Simulation summary

With PBE0-D3(BJ), we obtain for the gas-phase reaction SnCl3(iPr-amd) → SnCl3 + iPr-amd (iPr-amd: N,N'-diisopropylacetamidinato) a d$_{min}$(Sn-N) to the leaving ligand in the reactant of 2.122 angstrom, a r$_{max}$(Sn–N), leaving ligand, reactant of 2.196 angstrom, a Σ(Wiberg-Mayer bond orders) to the leaving ligand of 0.99, a total Bader charge of the departing ligand in the reactant complex of -0.40 e and an electronic bond dissociation energy without fragment relaxation of 378 kJ mol⁻¹.